We ran mBEEF on monoclinic ordered Zr$_{1.5}$Ti$_{0.5}$B (No. 8) and found that its density of states within about 0.4 eV of the Fermi energy is 0.759 states/eV per atom and its energy of mixing ΔE$_{mix}$ (reference states: Zr$_{2}$B and Ti$_{2}$B, both in space group C2/m) is 38.42 meV per atom.
We ran mBEEF on coesite (silicon(IV) oxide) (remark: doubtful: it includes the strain energy of another functional's geometry) and found that its formation energy per atom is -3.1 eV atom⁻¹. In the lab, SiO2 (C2/c) shows a formation enthalpy of -906.31 kJ/mol (coesite, 298 K).
When tetragonal K$_{5}$HBr$_{4}$ (No. 139) is calculated with DFT (r2SCAN), the atomic volume is 34 A^3/atom.
We ran hybrid DFT (HSE06) on vanadium at the Mo position (next to 4 S and 2 Te) in a sheet of ordered MoS$_{1.5}$Te$_{0.5}$ (site fraction 1/12) (remark: doubtful) and found that its CBM depth below vacuum is 5.8 eV.
We ran vdW-DF3-opt1 on CaRh2Al2 (P4/mbm) and found that its density of states within about 0.2 eV of the Fermi energy is 0.308 states/eV per atom.
We ran DFT (LDA) on InGa3Al4Sb7As (P1) (remark: doubtful: it includes the strain energy of another functional's geometry) and found that its formation energy per atom is -0.2 eV atom⁻¹.
We ran hybrid DFT (HSE06) on a trigonal SnAlO$_{3}$(11$\bar{2}$0) slab (No. 162) (5.0 Å thick film) and found that its computed energy band gap is 3.9 eV.
When a hexagonal La$_{2}$Mg$_{6}$Ge$_{3}$(10$\bar{1}$0) slab (No. 189) (21.3 Å thick film) is calculated with LDA+SOC, the density of states within about 0.2 eV of the Fermi energy is 0.324 states/eV per atom.
When tetragonal Fe$_{7}$Si (No. 139) is calculated with hybrid DFT (HSE06), the net magnetic moment μ is 2.3 μ_B/atom.
When a monoclinic MnCaF$_{6}$(100) slab (No. 12) (11.7 Å thick film) is calculated with DFT (r2SCAN), the CBM depth below vacuum is 6.0 eV.
We ran DFT (r2SCAN) on a neutral native K interstitial ($\mathrm{K_{i}}$) in tetragonal Na$_{2}$KCsTe$_{2}$ (No. 99) (24 atoms per supercell, pure elements as reference) and found that its formation energy is 1.6 eV.
We ran DFT (r2SCAN) on a neutral Al vacancy (site 1 of 2) in Co2NiCuAl4 (Amm2) (32-atom cell) and found that its average outward breathing displacement of the defect's nearest neighbours is -0.186 Å and its displacement d$_{max}$ of the most displaced host atom is 2.281 Å.